Simulation summary

ordered Sn$_{0.5}$Si$_{0.25}$Ge$_{0.25}$O$_2$ in Imm2, no. 44 / TPSS (remark: doubtful: it includes the strain energy of another functional's geometry) / energy of mixing from SnGeO4 and SnSiO4 in the I41md structure 2.717 meV/atom